Formula & Symmetry & measured & Theory & Result \\
\hline
Li6MnCl8 & Fm-3m & - & PBE & mass density 2.263 g cm⁻³; mean nearest-neighbour (NN) spacing 2.561 Å; a 10.37 Å; average distance from Li to its 6 nearest neighbors 2.594 Å \\
orthorhombic Ca2Mg2OF6 & Pmmn & - & PBEsol & mass density 3.166 g cm⁻³; mean nearest-neighbour (NN) spacing 2.079 Å; a 7.020 Å; unit cell dimension b 7.441 Å; c-axis length 5.197 Å; average distance from Mg to its 7 nearest neighbors 2.190 Å \\
monoclinic In2Ga4P3As3 & Cm & - & PBEsol & mass density 4.963 g cm⁻³; mean nearest-neighbour (NN) spacing 2.424 Å; a 14.97 Å; unit cell dimension b 4.004 Å; c-axis length 9.583 Å; lattice parameter β (conventional cell) 105.7 deg \\
monoclinic Hf6NbVN8 & P2/m & - & PBEsol & mass density 12.64 g cm⁻³; mean nearest-neighbour (NN) spacing 2.201 Å; a 5.448 Å; unit cell dimension b 3.144 Å; c-axis length 10.34 Å; lattice parameter β (conventional cell) 100.2 deg \\
LuAl3O6 & R-3 & - & PBE & mass density 5.900 g cm⁻³; mean nearest-neighbour (NN) spacing 1.919 Å; a 5.016 Å; c-axis length 27.27 Å; average distance from Lu to its 6 nearest neighbors 2.178 Å \\
monoclinic Sc2GaAl3N6 & C2/m & - & PBE & mass density 4.630 g cm⁻³; mean nearest-neighbour (NN) spacing 2.087 Å; a 5.216 Å; unit cell dimension b 9.046 Å; c-axis length 5.228 Å; lattice parameter β (conventional cell) 109.3 deg \\
Pb4HfZr3O12 & I4mm & - & PBEsol & mass density 8.542 g cm⁻³; mean nearest-neighbour (NN) spacing 2.129 Å; a 8.226 Å; c-axis length 8.463 Å; average distance from Hf to its 6 nearest neighbors 2.078 Å; average distance from Zr to its 6 nearest neighbors 2.096 Å \\
rhombohedral NaLiVBiO6 & R3 & - & PBEsol & mass density 5.392 g cm⁻³; mean nearest-neighbour (NN) spacing 1.950 Å; a 5.281 Å; c-axis length 14.76 Å; average distance from Li to its 3 nearest neighbors 2.021 Å; average distance from Na to its 3 nearest neighbors 2.340 Å \\
tetragonal AlBP2 & P-4m2 & - & PBEsol & mass density 2.641 g cm⁻³; mean nearest-neighbour (NN) spacing 2.110 Å; average distance from Al to its 4 nearest neighbors 2.311 Å; average distance from B to its 4 nearest neighbors 2.042 Å \\
cubic ordered CdTe0.25S0.75 & P-43m & - & PBE & mass density 4.917 g cm⁻³; mean nearest-neighbour (NN) spacing 2.622 Å; a 6.104 Å; average distance from Te to its 4 nearest neighbors 2.791 Å; average distance from S to its 4 nearest neighbors 2.598 Å \\
tetragonal CuAgI2 & P-4m2 & - & PBEsol & mass density 5.952 g cm⁻³; mean nearest-neighbour (NN) spacing 2.637 Å; average distance from Cu to its 4 nearest neighbors 2.588 Å; average distance from Ag to its 4 nearest neighbors 2.781 Å \\
rhombohedral MgSiO3 & R32 & MgSiO3 (phase not stated): density = 3.19 g/cm³ (monoclinic) & PBE & mass density 3.736 g cm⁻³; mean nearest-neighbour (NN) spacing 1.856 Å; a 4.895 Å; c-axis length 12.90 Å; average distance from Si to its 6 nearest neighbors 1.834 Å \\
orthorhombic ordered W0.5Mo0.5ZrSe4 & Pmm2 & - & rev-vdW-DF2 & mass density 6.713 g cm⁻³; mean nearest-neighbour (NN) spacing 2.590 Å; a 3.457 Å; unit cell dimension b 12.87 Å; c-axis length 6.082 Å; average distance from Mo to its 6 nearest neighbors 2.575 Å \\
triclinic ordered MgSn0.25Ge0.25Si0.5O3 & P1 & - & PBEsol & mass density 3.740 g cm⁻³; mean nearest-neighbour (NN) spacing 1.774 Å; a 5.459 Å; unit cell dimension b 6.856 Å; c-axis length 6.951 Å; average distance from Ge to its 4 nearest neighbors 1.756 Å \\
cubic ordered Ta0.75Nb0.25 & Fm-3m & - & PBEsol & mass density 14.96 g cm⁻³; mean nearest-neighbour (NN) spacing 2.840 Å; a 6.559 Å; average distance from Ta to its 8 nearest neighbors 2.840 Å; average distance from Nb to its 8 nearest neighbors 2.840 Å \\
monoclinic ordered Ge0.25Sn0.5Si0.25O2 & P2/m & - & PBEsol & mass density 6.231 g cm⁻³; mean nearest-neighbour (NN) spacing 1.882 Å; a 4.543 Å; unit cell dimension b 3.006 Å; c-axis length 9.101 Å; lattice parameter β (conventional cell) 91.26 deg \\
monoclinic ordered ZnGeAs0.5P1.5 & C2 & - & r²SCAN & mass density 4.493 g cm⁻³; mean nearest-neighbour (NN) spacing 2.352 Å; a 12.14 Å; unit cell dimension b 5.492 Å; c-axis length 5.510 Å; lattice parameter β (conventional cell) 116.8 deg \\
monoclinic ordered YAl1.5In0.5N3 & C2/m & - & r²SCAN & mass density 5.720 g cm⁻³; mean nearest-neighbour (NN) spacing 2.151 Å; a 16.25 Å; unit cell dimension b 3.167 Å; c-axis length 5.461 Å; lattice parameter β (conventional cell) 109.0 deg \\
orthorhombic HgIrO3 & Cmcm & - & PBE & mass density 10.86 g cm⁻³; mean nearest-neighbour (NN) spacing 2.103 Å; a 3.075 Å; unit cell dimension b 11.91 Å; c-axis length 7.362 Å; average distance from Hg to its 8 nearest neighbors 2.769 Å \\